{"compound": "ZrO2:(In,Ta) in the polar Pca2₁ phase, on 12.5% and 12.5% of cation sites respectively", "system": "stress-free, one quasi-random Zr24In4Ta4O64 cell, single domain, axis 1 the long one and 3 along the polarization as counted from fluorite", "method": "HSE06", "remark": "not checked against measurements", "piezo coefficient d33 [pm/V]": -2.5, "piezo coefficient d31 [pm/V]": -11.8, "piezo coefficient d32 [pm/V]": -1.4, "piezo coefficient d15 [pm/V]": -7.3, "piezo coefficient d24 [pm/V]": 6.1, "d33,f with in-plane substrate clamping, along c [pm/V]": -4.98}
{"compound": "wurtzite Al0.67Sc0.33N alloyed with Mg and Ti at 8.33% and 8.33% of the cation sites, respectively", "system": "stress-free, one quasi-random Al24Sc16Ti4Mg4N48 cell, single domain", "method": "HSE06", "remark": "the same calculation in r2SCAN+rVV10 missed its lab check; uncertain, as one strain is very soft; functionals disagree widely", "piezo coefficient d33 [pm/V]": 55.1}
{"compound": "polar orthorhombic (Pca21) Hf0.5Zr0.5O2 with Sr on 3.12% of the cation sites and compensating vacancies on 1.56% of the O sites", "system": "stress-free, one quasi-random Zr16Hf15SrO63 cell, single domain, axis 1 the long one and 3 along the polarization as counted from fluorite", "method": "PBEsol", "remark": "not checked against measurements", "piezo coefficient d33 [pm/V]": -2.3, "piezo coefficient d31 [pm/V]": -1.9, "piezo coefficient d32 [pm/V]": -3.0, "piezo coefficient d15 [pm/V]": -2.9, "piezo coefficient d24 [pm/V]": 7.9, "d33,f with in-plane substrate clamping, along c [pm/V]": -3.88}
{"compound": "wurtzite ZnO doped with 4.17% Mg on the cation sites", "system": "stress-free, one quasi-random Zn46Mg2O48 cell, single domain", "method": "LDA", "remark": "the same calculation in r2SCAN+rVV10 missed its lab check", "piezo coefficient d33 [pm/V]": 11.9, "piezo coefficient d31 [pm/V]": -6.0, "piezo coefficient d15 [pm/V]": -13.9, "d33,f with in-plane substrate clamping, along c [pm/V]": 5.65}
{"compound": "wurtzite Al0.75Sc0.25N with Zn on 8.33% of the cation sites and Zr on 8.33% of the cation sites", "system": "stress-free, one quasi-random Al28Sc12Zr4Zn4N48 cell, single domain", "method": "PBEsol", "remark": "the same calculation in r2SCAN+rVV10 missed its lab check", "piezo coefficient d33 [pm/V]": 32.9, "piezo coefficient d31 [pm/V]": -11.9, "piezo coefficient d15 [pm/V]": -3.2, "d33,f with in-plane substrate clamping, along c [pm/V]": 15.66}
{"compound": "wurtzite GaN alloyed with Be and Ge at 8.33% and 8.33% of the cation sites, respectively", "system": "stress-free, one quasi-random Ga40Be4Ge4N48 cell, single domain", "method": "HSE06", "remark": "the same calculation in r2SCAN+rVV10 missed its lab check", "piezo coefficient d33 [pm/V]": 2.2, "piezo coefficient d31 [pm/V]": -1.2, "piezo coefficient d15 [pm/V]": -2.4, "d33,f with in-plane substrate clamping, along c [pm/V]": 1.62}
{"compound": "dysprosium-doped Hf0.5Zr0.5O2 in the polar Pca2_1 phase, Dy on 12.5% of cation sites with compensating V_O on 3.12% of O sites", "system": "stress-free, one quasi-random Hf14Zr14Dy4O62 cell, single domain, axis 1 the long one and 3 along the polarization as counted from fluorite", "method": "PBEsol", "remark": "not checked against measurements; functionals disagree widely", "piezo coefficient d33 [pm/V]": -1.3, "d33,f with in-plane substrate clamping, along c [pm/V]": -1.58}
{"compound": "polar orthorhombic (Pca21) ZrO2 with Ge on 6.25% of the cation sites, with the dopants filling adjacent cation planes in turn, normal to the polar phase's c axis", "system": "stress-free, Zr30Ge2O64 cell, single domain, axis 1 the long one and 3 along the polarization as counted from fluorite", "method": "PBEsol", "remark": "not checked against measurements; uncertain, as one strain is very soft", "piezo coefficient d33 [pm/V]": -1.8, "piezo coefficient d31 [pm/V]": -4.6, "piezo coefficient d32 [pm/V]": -4.0, "piezo coefficient d15 [pm/V]": -8.8, "piezo coefficient d24 [pm/V]": 14.0}
{"compound": "wurtzite GaN doped with 16.7% Lu on the cation sites", "system": "stress-free, one quasi-random Ga40Lu8N48 cell, single domain", "method": "LDA", "remark": "the same calculation in r2SCAN+rVV10 missed its lab check", "piezo coefficient d33 [pm/V]": 6.7, "piezo coefficient d31 [pm/V]": -3.0, "piezo coefficient d15 [pm/V]": -3.9, "d33,f with in-plane substrate clamping, along c [pm/V]": 4.28}
{"compound": "beryllium-doped Hf0.5Zr0.5O2 in the polar Pca2_1 phase, Be on 3.12% of cation sites with compensating V_O on 1.56% of O sites", "system": "stress-free, one quasi-random Zr16Hf15BeO63 cell, single domain, axis 1 the long one and 3 along the polarization as counted from fluorite", "method": "PBEsol", "remark": "not checked against measurements", "piezo coefficient d33 [pm/V]": -2.2, "piezo coefficient d31 [pm/V]": -2.2, "piezo coefficient d32 [pm/V]": -2.5, "piezo coefficient d15 [pm/V]": -2.7, "piezo coefficient d24 [pm/V]": 8.9, "d33,f with in-plane substrate clamping, along c [pm/V]": -3.66}
{"compound": "Pca2₁ HfO2 with 3.12% Gd on cation sites and 1.56% F on anion sites", "system": "stress-free, one quasi-random Hf31GdO63F cell, single domain, axis 1 the long one and 3 along the polarization as counted from fluorite", "method": "r2SCAN", "remark": "not checked against measurements", "piezo coefficient d33 [pm/V]": -1.7, "piezo coefficient d31 [pm/V]": -3.6, "piezo coefficient d32 [pm/V]": -1.7, "piezo coefficient d15 [pm/V]": -3.3, "piezo coefficient d24 [pm/V]": 6.6, "d33,f with in-plane substrate clamping, along c [pm/V]": -3.22}
{"compound": "wurtzite AlN alloyed with Ca and Ti at 25% and 25% of the cation sites, respectively", "system": "stress-free, one quasi-random Al24Ca12Ti12N48 cell, single domain", "method": "r2SCAN", "remark": "the same calculation in r2SCAN+rVV10 missed its lab check", "piezo coefficient d33 [pm/V]": 15.8, "piezo coefficient d31 [pm/V]": -6.1, "piezo coefficient d15 [pm/V]": -3.4, "d33,f with in-plane substrate clamping, along c [pm/V]": 8.77}
{"compound": "polar orthorhombic (Pca21) ZrO2 with Ge on 12.5% of the cation sites, with the dopants filling adjacent cation planes in turn, normal to the polar phase's a axis", "system": "stress-free, Zr28Ge4O64 cell, single domain, axis 1 the long one and 3 along the polarization as counted from fluorite", "method": "PBEsol", "remark": "not checked against measurements", "piezo coefficient d33 [pm/V]": -2.3, "piezo coefficient d31 [pm/V]": -2.4, "piezo coefficient d32 [pm/V]": -3.2, "piezo coefficient d15 [pm/V]": -3.1, "piezo coefficient d24 [pm/V]": 10.6, "d33,f with in-plane substrate clamping, along c [pm/V]": -4.16}
{"compound": "ZrO2:(Lu,Nb) in the polar Pca2₁ phase, on 6.25% and 6.25% of cation sites respectively", "system": "stress-free, one quasi-random Zr28Lu2Nb2O64 cell, single domain, axis 1 the long one and 3 along the polarization as counted from fluorite", "method": "LDA", "remark": "not checked against measurements", "piezo coefficient d33 [pm/V]": -3.4, "piezo coefficient d31 [pm/V]": -1.1, "piezo coefficient d32 [pm/V]": -2.8, "piezo coefficient d15 [pm/V]": -2.1, "piezo coefficient d24 [pm/V]": 9.5, "d33,f with in-plane substrate clamping, along c [pm/V]": -4.77}
{"compound": "wurtzite GaN with Zn on 25% of the cation sites and Hf on 25% of the cation sites", "system": "stress-free, one quasi-random Ga24Zn12Hf12N48 cell, single domain", "method": "r²SCAN+rVV10", "remark": "this method missed its lab check", "piezo coefficient d33 [pm/V]": 21.4, "piezo coefficient d31 [pm/V]": -7.7, "piezo coefficient d15 [pm/V]": -3.8, "d33,f with in-plane substrate clamping, along c [pm/V]": 12.22}
{"compound": "polar orthorhombic (Pca21) Hf0.5Zr0.5O2 with Al on 6.25% of the cation sites, Y on 6.25% of the cation sites and compensating vacancies on 3.12% of the O sites", "system": "stress-free, one quasi-random Hf14Zr14Al2Y2O62 cell, single domain, axis 1 the long one and 3 along the polarization as counted from fluorite", "method": "HSE06", "remark": "not checked against measurements; uncertain, as one strain is very soft", "piezo coefficient d33 [pm/V]": -3.7, "piezo coefficient d31 [pm/V]": 2.9, "piezo coefficient d32 [pm/V]": -5.3, "piezo coefficient d15 [pm/V]": -4.0, "piezo coefficient d24 [pm/V]": 26.7}
{"compound": "wurtzite AlN alloyed with Sr and Ge at 12.5% and 12.5% of the cation sites, respectively", "system": "stress-free, one quasi-random Al36Sr6Ge6N48 cell, single domain", "method": "r2SCAN", "remark": "the same calculation in r2SCAN+rVV10 missed its lab check", "piezo coefficient d33 [pm/V]": 4.9, "piezo coefficient d31 [pm/V]": -2.1, "piezo coefficient d15 [pm/V]": -4.0, "d33,f with in-plane substrate clamping, along c [pm/V]": 3.58}
{"compound": "wurtzite GaN alloyed with Mg and Ta at 33.3% and 16.7% of the cation sites, respectively", "system": "stress-free, one quasi-random Ga24Mg16Ta8N48 cell, single domain", "method": "r²SCAN+rVV10", "remark": "this method missed its lab check", "piezo coefficient d33 [pm/V]": 13.7, "piezo coefficient d31 [pm/V]": -4.7, "piezo coefficient d15 [pm/V]": -2.8, "d33,f with in-plane substrate clamping, along c [pm/V]": 8.93}
{"compound": "polar orthorhombic HfO2 whose cation sites are 6.25% La and 6.25% Gd, with 3.12% of the O sites vacant to compensate", "system": "stress-free, one quasi-random Hf28La2Gd2O62 cell, single domain, axis 1 the long one and 3 along the polarization as counted from fluorite", "method": "r2SCAN", "remark": "not checked against measurements", "piezo coefficient d33 [pm/V]": -1.1, "piezo coefficient d31 [pm/V]": 0.0, "piezo coefficient d32 [pm/V]": -2.1, "piezo coefficient d15 [pm/V]": 0.4, "piezo coefficient d24 [pm/V]": 11.8, "d33,f with in-plane substrate clamping, along c [pm/V]": -1.82}
{"compound": "wurtzite AlN alloyed with Sr and Ti at 12.5% and 12.5% of the cation sites, respectively", "system": "stress-free, one quasi-random Al36Sr6Ti6N48 cell, single domain", "method": "LDA", "remark": "the same calculation in r2SCAN+rVV10 missed its lab check", "piezo coefficient d33 [pm/V]": 8.1, "piezo coefficient d31 [pm/V]": -3.4, "piezo coefficient d15 [pm/V]": -4.6, "d33,f with in-plane substrate clamping, along c [pm/V]": 5.33}
{"compound": "wurtzite AlN alloyed with Ca and Sn at 16.7% and 16.7% of the cation sites, respectively", "system": "stress-free, one quasi-random Al32Ca8Sn8N48 cell, single domain", "method": "HSE06", "remark": "the same calculation in r2SCAN+rVV10 missed its lab check", "piezo coefficient d33 [pm/V]": 7.8, "piezo coefficient d31 [pm/V]": -3.5, "piezo coefficient d15 [pm/V]": -4.5, "d33,f with in-plane substrate clamping, along c [pm/V]": 5.08}
{"compound": "vacancy-compensated Ca-doped wurtzite Al0.67Sc0.33N (Ca on 6.25% of cation sites, vacancies on 2.08% of N sites)", "system": "stress-free, one quasi-random Al29Sc16Ca3N47 cell, single domain", "method": "HSE06", "remark": "the same calculation in r2SCAN+rVV10 missed its lab check", "piezo coefficient d33 [pm/V]": 23.6, "piezo coefficient d31 [pm/V]": -8.7, "piezo coefficient d15 [pm/V]": -3.2, "d33,f with in-plane substrate clamping, along c [pm/V]": 12.85}
{"compound": "wurtzite AlN alloyed with Li and Ti at 2.08% and 4.17% of the cation sites, respectively", "system": "stress-free, one quasi-random Al45Ti2LiN48 cell, single domain", "method": "PBEsol", "remark": "the same calculation in r2SCAN+rVV10 missed its lab check", "piezo coefficient d33 [pm/V]": 7.4, "piezo coefficient d31 [pm/V]": -2.9, "piezo coefficient d15 [pm/V]": -3.0, "d33,f with in-plane substrate clamping, along c [pm/V]": 5.39}
{"compound": "hexagonal wurtzite GaN with a cation-site Be fraction of 4.17% and an anion-site O fraction of 4.17%", "system": "stress-free, one quasi-random Ga46Be2N46O2 cell, single domain", "method": "PBEsol", "remark": "the same calculation in r2SCAN+rVV10 missed its lab check", "piezo coefficient d33 [pm/V]": 2.7, "piezo coefficient d31 [pm/V]": -1.2, "piezo coefficient d15 [pm/V]": -2.2, "d33,f with in-plane substrate clamping, along c [pm/V]": 2.10}